Simulation summary

Zr2Sb (P4/nmm, tetragonal) was studied in PET-OMAD-S (machine-learned potential), where its max. Γ phonon freq. (computed cell) equals 259.2 cm⁻¹.
Sr2ZnBi2 (Cmc2_1, orthorhombic) was studied in r2SCAN meta-GGA, where its max. Γ phonon freq. (computed cell) equals 151.5 cm⁻¹.
CaGaTaO5 (C2/c, monoclinic) was studied in MACE-MPA-0 (machine-learned potential), where its max. Γ phonon freq. (computed cell) equals 867.3 cm⁻¹.
Si4SnGe3 (P1) was studied in PET-OMAD-S (machine-learned potential), where its max. Γ phonon freq. (computed cell) equals 478.9 cm⁻¹ and its excess enthalpy over a mechanical mixture of C2/c SiGe and C2/c SiSn equals 14.63 meV per atom.
Ca3Al2GaSi2NbO14 (C2, monoclinic) was studied in r2SCAN meta-GGA, where its max. Γ phonon freq. (computed cell) equals 998.4 cm⁻¹ and its excess enthalpy over a mechanical mixture of P321 Ca3Al3Si2NbO14 and P321 Ca3Ga3Si2NbO14 equals 0.377 meV per atom.
ordered Hg0.75Zn0.25Te (Amm2, orthorhombic) was studied in PET-OMat-S (machine-learned potential), where its max. Γ phonon freq. (computed cell) equals 148.6 cm⁻¹.
Within DFT (PBEsol), Cu2MnI4 (I-42m, tetragonal) is found to have a max. Γ phonon freq. (computed cell) of 198.2 cm⁻¹, a largest single-site spin moment (m_max) of 4.280 μB and a harmonic average of the effective mass of holes over crystal directions of 0.916 m0.
strontium dioxide (SrO2) (Pna2_1, orthorhombic) (lattice fixed to that of CaO2) was studied in HSE06 hybrid DFT, where its max. Γ phonon freq. (computed cell) equals 1058 cm⁻¹.